Within hybrid DFT (HSE06), tetragonal AgGaS<sub>2</sub> ((100)-plane biaxial strain: +1.2%) is found to have an onset of strong absorption (10 per μm) of 3.533 eV, a reflectance at 589 nm of 19.63 %, a refractive index at 589 nm of 2.591, an extinction coefficient at 589 nm of 0.001, a refractive index at 193 nm of 2.473 and an extinction coefficient at 193 nm of 1.416. In the lab, unstrained AgGaS2 (chalcopyrite, I-42d) shows a refractive index of 2.4.

Within MACE-MPA-0 (machine-learned potential), Ge<sub>2</sub>SiSn<sub>3</sub> (space group P3m1) ((0001)-plane biaxial strain: -1.5%) is found to have an energy relative to the unstrained cell of 3.166 meV/atom and a mean in-plane stress, positive in tension of -1.190 GPa.

Ga<sub>2</sub>Hf<sub>5</sub>Si<sub>3</sub> (space group R-3m) was studied in MACE-MPA-0 (machine-learned potential), where its volume equals 20 Å³ per atom.

Au<sub>5</sub>Cd (space group P-62m) was studied in r2SCAN+D4 (remark: doubtful: it includes the strain energy of another functional's geometry), where its formation energy equals -0.1 eV per atom.

epsilon-CFe<sub>3</sub> ((0001)-plane biaxial strain: -0.75%) was studied in MS0, where its density of states within about 0.2 eV of the Fermi level equals 0.547 states/eV per atom, its spin polarisation near the Fermi level equals -21.92 % and its largest spin moment on one atom equals 2.185 μB.

SnHgCu2Te4 (space group I-4) was studied in DFT (r2SCAN) (remark: doubtful: it includes the strain energy of another functional's geometry), where its formation energy equals -0.2 eV per atom.

Within MACE-MPA-0 (machine-learned potential), thortveitite-type Sc2Ge2O7 (space group C2/m) is found to have a formation energy of -2.7 eV per atom.

ordered Si<sub>0.5</sub>Ge<sub>0.5</sub> (space group P-6m2) ((10-10)-plane biaxial strain: +0.75%) was studied in DFT (LDA), where its computed smallest direct gap equals 0.501 eV.

Within rMGGAC, GeHf<sub>2</sub>S<sub>8</sub>Zr (space group Cmmm) is found to have a density of states within about 0.4 eV of the Fermi level of 0.127 states/eV per atom.

Ag<sub>2</sub>MgMn<sub>2</sub>O<sub>6</sub> (space group R-3) was studied in HSE12s, where its largest spin moment on one atom equals 3.170 μB.

Cu<sub>3</sub>Ni<sub>4</sub> (space group I4/mmm) was studied in DFT-PBEsol, where its formation energy equals 0.0 eV per atom.

Within DFT (r2SCAN), CrNi<sub>2</sub>Rh (space group F222) ((001)-plane biaxial strain: -1.2%) (remark: doubtful) is found to have a lattice constant a of 5.047 Å, a lattice constant b of 5.049 Å, a lattice constant c of 7.404 Å, a density of 9.586 g/cm³, a mean distance to the nearest neighbour of 2.524 Å and a shortest distance from Cr to its first shell of neighbours of 2.524 Å.

Bi<sub>2</sub>CaSn<sub>2</sub> (space group P6<sub>3</sub>/mmc) was studied in DFT (r2SCAN), where its density equals 6.110 g/cm³, its mean distance to the nearest neighbour equals 3.084 Å, its lattice constant a equals 4.513 Å, its lattice constant c equals 21.43 Å and its mean distance from the Sn site to its 4 nearest neighbours equals 3.182 Å.

Ag<sub>3</sub>AsK<sub>3</sub>Sb (space group R3m) (pressure: 3 GPa) was studied in DFT-PBEsol, where its onset of strong absorption (10 per μm) equals 1.536 eV, its reflectance at 589 nm equals 48.18 %, its refractive index at 589 nm equals 4.242, its extinction coefficient at 589 nm equals 2.295, its refractive index at 193 nm equals 1.222 and its extinction coefficient at 193 nm equals 1.219.

Within DFT (r2SCAN), Au<sub>2</sub>CoNi<sub>3</sub>Si<sub>6</sub> (space group P4mm) is found to have a formation energy of -0.1 eV per atom.

Ag<sub>3</sub>BiSe<sub>4</sub> (space group P-43m) was studied in DFT (r2SCAN), where its formation energy equals -0.1 eV per atom.